{"formula": "Pt₂Co", "sg": "I4/mmm", "case": "-1% biaxial strain parallel to (001)", "xc": "GGA-PBEsol", "net moment [μB/atom]": 0.9}
{"formula": "B2 plutonium monotelluride", "xc": "BLYP", "net moment [μB/atom]": 3.0}
{"formula": "IrFe₆Hf", "sg": "P4/mmm", "xc": "r²SCAN", "net moment [μB/atom]": 1.9}
{"formula": "RhNiTlCl₆", "sg": "P3̄1m", "xc": "r2SCAN+rVV10", "net moment [μB/atom]": 0.2}
{"formula": "B2 CoTi", "xc": "WC", "net moment [μB/atom]": 0.4}
{"formula": "Pd2Co3Ni2", "sg": "R3m", "xc": "r²SCAN", "net moment [μB/atom]": 1.1}
{"formula": "Zn₄Co₃", "sg": "R3̄m", "xc": "WC", "net moment [μB/atom]": 0.5}
{"formula": "Ga₃Cr", "sg": "I4/mmm", "xc": "r2SCAN+rVV10", "remark": "not the ground state", "net moment [μB/atom]": 0.7}
{"formula": "Pt₂MoTe₆", "sg": "C2/m", "xc": "rev-vdW-DF2", "net moment [μB/atom]": 0.1}
{"formula": "MnVLaP₂", "sg": "I4̄m2", "case": "constrained to the SrVMnP₂ lattice", "xc": "rVV10", "remark": "doubtful", "net moment [μB/atom]": 0.3}
{"formula": "NiUSb₂", "sg": "P4/nmm", "xc": "r²SCAN", "remark": "not the ground state", "net moment [μB/atom]": 0.6}
{"formula": "FeSi-type chromium monogermanide", "case": "uniaxially strained by -1.5% along [111]", "xc": "r²SCAN", "net moment [μB/atom]": 1.0}